HSE06, with r2SCAN's spin-orbit correction and a shift set by hand predicts that orthorhombic Sr2Ga2O5 (strontium gallium oxide) (Ima2) (wavelength: 248, thickness: 2000, diameter: 80, bias: 5, gap: HSE06, bands: semilocal, shift: 0.57) (remark: with an input set by hand) has a computed photodiode band gap of 4.03 eV.
DFT (r2SCAN) predicts that tetragonal intermetallic Ca2Au2Pb (P4/mbm) has a net magnetic moment μ of 0.00 Bohr magnetons per atom.
DFT (r2SCAN) gives tetragonal intermetallic InSn (I4_1md) an E_f of 0.10 eV per atom.
hybrid DFT (HSE06) gives BaMgPt2O6 (P-31m) a computed band gap of 4.04 eV.
DFT (r2SCAN) gives rhombohedral Ca2Al3Zr16N21 (calcium aluminum zirconium nitride) (R3m) a polarization-dependent reflectance difference (800 nm) of 1 points.
hybrid DFT (HSE06) predicts that Ge5Si (Pbam) has a computed Eg^dir of 0.99 eV.
DFT (r2SCAN) gives rhombohedral HgAsP (R3m) a r2SCAN λep at 0.05 e⁻/atom doping of 0.55, a r2SCAN logarithmically averaged phonon energy ħω_log with 0.05 added electrons per atom of 7.9 meV, an anisotropic Tc at a doping of 0.05 electrons per atom (r2SCAN) of 1.0 K and a superconducting critical temperature Tc with 0.05 added electrons per atom in r2SCAN of 1.1 K.
DFT (r2SCAN) gives orthorhombic V3BC2 (Cmcm) a net magnetic moment μ of 0.00 Bohr magnetons per atom.